DFT results

The recoil ejection of Mo from the surface of ML MoS2:Cl (Cl in place of S, 2.9 per nm²) (Mo kicked along the outward surface normal, bonded by 4 Mo-S and 2 Mo-Cl bonds, 1.90 Å beneath the topmost atom, 1.40 nm² supercell, T = 0 K) was studied in r2SCAN, where its mean Mo–S anchoring bond length, pre-kick equals 2.38 Å, its mean Mo–Cl anchoring bond length, pre-kick equals 2.62 Å, its q_Bader of the kicked Mo (before the kick) equals 1.08 e, its average Bader charge on the bonded Cl neighbours prior to recoil equals -0.52 e and its average Bader charge on the bonded S neighbours prior to recoil equals -0.57 e.